{"compound": "diamond cubic Si", "space_group": "Fd-3m", "system": "interstitial Ge, charge +1, spin 1/2, about C3v symmetry, nucleus: Si with 4 Si at 2.36 Å, 6.75 Å from the atom with the most spin", "method": "r2SCAN on HSE06 geometries", "remark": "this charge is never the stable one; probably depends on the cell's size; the isotropic part lacks core polarization", "isotropic hyperfine interaction with the ²⁹Si nucleus [MHz]": -12.7, "A_dip(²⁹Si) (A∥ = A_iso + 2A_dip) [MHz]": -0.40}
{"compound": "4H-carborundum", "system": "H_i–Ge_Si, 4H polytype, charge 0, spin 1/2, on the quasi-cubic site of Si, about Cs symmetry, nucleus: Si with 4 C at 1.87 to 1.89 Å, 3.97 Å from the atom with the most spin, mean of 2 alike", "method": "PBEsol on HSE06 geometries", "remark": "this charge is never the stable one; the isotropic part lacks core polarization", "isotropic hyperfine interaction with the ²⁹Si nucleus [MHz]": -31.2, "A_dip(²⁹Si) (A∥ = A_iso + 2A_dip) [MHz]": -2.98}